First-principles data

r2SCAN meta-GGA predicts that zirconium(IV) silicate in Pmmm has a calculated Eg^dir of 1.951 eV.

r2SCAN meta-GGA predicts that ordered PbZr₀.₅Ti₀.₅O₃ in P4/mmm has a ρ_calc of 8.067 g cm⁻³, an average nearest-neighbor distance ⟨dNN⟩ of 2.149 angstrom, an a-axis length of 4.072 angstrom, a lattice parameter c of 8.061 angstrom and a mean distance d_avg of the 6 nearest atoms from the Zr site of 2.064 angstrom.